{"compound": "tetragonal Sr2Ag3InGa4", "space_group": "P-4m2", "method": "DFT-r2SCAN", "states at the Fermi level [per eV per atom]": 0.42}
{"compound": "Zr4RhCd", "space_group": "P4/mmm", "method": "DFT-r2SCAN", "interband ε2 (3 eV)": 13, "interband ε2 (5 eV)": 10}
{"compound": "orthorhombic Na2BeCl4 (sodium tetrachloroberyllate)", "space_group": "Pnma", "method": "DFT-r2SCAN", "nearest neighbours (Be–Cl) [Å]": 2.02, "nearest neighbours (Na–Cl) [Å]": 2.73}
{"compound": "hexagonal RaPtO3", "space_group": "P63mc", "method": "DFT-r2SCAN", "electrons per atom (filled shells, Pt 5d)": 7.7, "band centre from the valence band top (filled shells, Pt 5d) [eV]": -3.88, "electrons per atom (filled shells, O 2p)": 5.0, "band centre from the valence band top (filled shells, O 2p) [eV]": -3.36}
{"compound": "LiTl3Mn2Cl9", "space_group": "P-3m1", "method": "r2SCAN+U", "states at the Fermi level [per eV per atom]": 0.14}
{"compound": "orthorhombic Hf3CoB7", "space_group": "Cmcm", "method": "DFT-r2SCAN", "interband ε2 (0.5 eV)": 64, "interband ε2 (0.75 eV)": 40, "interband ε2 (1 eV)": 31, "interband ε2 (1.25 eV)": 24, "interband ε2 (1.5 eV)": 21, "interband ε2 (2 eV)": 19}
{"compound": "monoclinic Y5Br8", "space_group": "C2/m", "method": "r2SCAN+rVV10", "reflectance (450 nm) [%]": 14, "reflectance (550 nm) [%]": 21, "reflectance (633 nm) [%]": 31, "reflectance (650 nm) [%]": 31}
{"compound": "MgCoSi3", "space_group": "Cmmm", "method": "DFT-r2SCAN", "quadrupole coupling size (Co) [MHz]": 29.2, "highest NQR line (Co) [MHz]": 6.22}
{"compound": "monoclinic CaIrGaAl", "space_group": "C2/m", "method": "DFT-r2SCAN", "elastic constant (C46) [GPa]": 6.5}
{"compound": "YCu3Zn", "space_group": "I4mm", "method": "DFT-r2SCAN", "width of hyperbolic range [eV]": 0.00, "mean interband ε2 from 800 to 2500 nm": 45}
{"compound": "monoclinic TaSe3 (tantalum triselenide)", "space_group": "P21/m", "method": "r2SCAN+rVV10", "remark": "metallic, and in good metals electrons carry most of the heat", "bulk over shear modulus": 1.82, "longitudinal sound speed [km/s]": 3.41, "transverse sound speed [km/s]": 1.92, "mean sound speed [km/s]": 2.13, "Debye temperature [K]": 229, "minimum lattice thermal conductivity [W/(m K)]": 0.52}
{"compound": "monoclinic Cs2KTlCl4", "space_group": "P2/m", "method": "r2SCAN+rVV10", "mean electron mass [electron masses]": 0.70}
{"compound": "trigonal Zr3TiAs2P2", "space_group": "P3m1", "method": "DFT-r2SCAN", "electrons per atom (filled shells, Zr 4d)": 3.1, "band centre from the Fermi level (filled shells, Zr 4d) [eV]": -3.08, "electrons per atom (filled shells, Ti 3d)": 2.9, "band centre from the Fermi level (filled shells, Ti 3d) [eV]": -2.47, "electrons per atom (filled shells, As 4s)": 1.6, "band centre from the Fermi level (filled shells, As 4s) [eV]": -11.25}
{"compound": "Sr4Rh3Zn", "space_group": "Pmm2", "method": "DFT-r2SCAN", "states at the Fermi level per eV per atom of its element (Sr 4d)": 0.31, "states at the Fermi level per eV per atom of its element (Rh 4d)": 0.59, "states at the Fermi level per eV per atom of its element (Zn 3d)": 0.011}
{"compound": "CaRuO4F", "space_group": "C2/m", "method": "DFT-HSE06", "sizes of the largest moments within atomic spheres (Ru) [μB]": 0.38, "sizes of the largest moments within atomic spheres (O) [μB]": 0.12}
{"compound": "tetragonal SmIr2Si2", "space_group": "P4/nmm", "method": "DFT-r2SCAN", "states at Fermi level with spin-orbit coupling [per eV per atom]": 0.45}